Calculated properties

* Hg2Ge2PAs3 [C2, #5], -0.5% biaxial strain parallel to (001): PET-OMat-S (machine-learned potential) ΔE vs. the undeformed cell 0.382 meV atom⁻¹, average in-plane stress (σ_xx + σ_yy)/2 (tensile > 0) -0.498 GPa
* Fe2Ni9Si [P4/mmm, #123]: MACE-MPA-0 (machine-learned potential) lowest optical phonon frequency at Γ (imaginary shown as negative) 108.4 cm⁻¹